{"formula": "trigonal GeBi2Sb2Te7", "sg": "P3m1, #156", "case": "(0001) in-plane biaxial strain of -1%", "xc": "rev-vdW-DF2", "remark": "doubtful: the gap is so narrow that the bands may be inverted", "conduction-band effective mass [mₑ]": 0.11}